DFT results

As2Ca3 in P-3m1
functional: r²SCAN+rVV10 shifted to the HSE06 gap
refractive index n (λ → ∞): 2.73
ion-clamped dielectric constant: 7.44
n(589 nm): 3.27
long-wavelength birefringence: 0.055
birefringence at a wavelength of 589 nm: 0.159
energy at which direct absorption first reaches 1 per micrometre: 2.36 eV

Cl5Cs2SW in I4mm
functional: r²SCAN+U+rVV10
average electron effective mass: 4.40 mₑ